DD-PBE0 on HSE06 geometries run on α-Ge, vacancy (v_Ge), at the measured lattice, charge -2, spin 1, about C3v symmetry, nucleus: Ge with 4 Ge at 2.45 to 2.51 Å, 2.51 Å from the atom with the most spin, mean of 6 alike (remark: the ground state is unsure; probably depends on the cell's size; sensitive to the k-mesh) finished: Voronoi spin population of the atom = 0.052 electrons
GGA-PBEsol run on MoSi2 [I4/mmm], C11b structure, under a constant hydrostatic pressure of 8 GPa, in tension along [001], other stresses relaxed, stress and strain counted from the hydrostatic state (remark: not checked against measurements; in r2SCAN an instability sets in before the peak) finished: ideal tensile strength σ_ideal at the first Cauchy stress maximum = 42.7 GPa, critical engineering strain εc at peak tensile stress = 20 %